Simulation summary

Q: What does r2SCAN+rVV10 give for a surface Zn atom (bonded to 3 O, and to O of the adsorbate; 1.3 Å below the adsorbate-free surface's top heavy atom) beside intact adsorbed H2O on hydroxylated wurtzite ZnO(0001) (5.6 bridging OH/nm²) (surface concentration Γ = 0.92 nm⁻²) (remark: the slab has an unscreened polarization field; a bond of the surface opens)?
A: The minimum bond distance r<sub>min</sub>(Zn–O) is 1.97 Å, the longest Zn-O bond distance is 1.99 Å and the d(Zn–O_ads) is 2.02 Å.